formula	space group	case	method	remark	γ$_{surf}$ [J/m²]
B5N4P	I-4	(100) surface, 12.1 Å film	mBEEF	doubtful: it includes the strain energy of another functional's geometry	3.62
orthorhombic GaNiV$_{4}$ (100)	Cmmm	7.8 Å film	HSE06	doubtful: it includes the strain energy of another functional's geometry	2.50